First-principles data

| compound | functional | remark | result |
|---|---|---|---|
| melt-quenched amorphous Ge₀.₁₄Se₀.₁₉S₀.₆₇ | r²SCAN+rVV10 | a learned potential made the glass; this method failed its lab check; its conductivities tend to be low | Allen–Feldman κ at 100 K 0.119 W/(m K); Allen–Feldman κ at 150 K 0.127 W/(m K); Allen–Feldman κ at 200 K 0.132 W/(m K); Allen–Feldman κ at 250 K 0.134 W/(m K); Allen–Feldman κ at 400 K 0.137 W/(m K); Allen–Feldman κ at 500 K 0.137 W/(m K) |
| melt-quenched amorphous silicon-carbon-nitrogen-hydrogen (47 at.% Si, 9 at.% C, 25 at.% N and 19 at.% H, 2.020 g/cm3) | r²SCAN+rVV10 | a learned potential made the glass; this method failed its lab check; its conductivities tend to be low | Allen–Feldman κ at 600 K 0.761 W/(m K) |
| melt-quenched amorphous B₀.₃C₀.₅₆N₀.₁₄ (2.801 g/cm3) | r²SCAN+rVV10 | a learned potential made the glass; this method failed its lab check; its conductivities tend to be low | Allen–Feldman κ at 600 K 2.96 W/(m K) |
| amorphous As22Sb22Te32Se24 | r²SCAN+rVV10 | a learned potential made the glass; this method failed its lab check; its conductivities tend to be low | Allen–Feldman κ at 100 K 0.132 W/(m K); Allen–Feldman κ at 150 K 0.137 W/(m K); Allen–Feldman κ at 200 K 0.139 W/(m K); Allen–Feldman κ at 250 K 0.140 W/(m K); Allen–Feldman κ at 400 K 0.142 W/(m K); Allen–Feldman κ at 500 K 0.142 W/(m K) |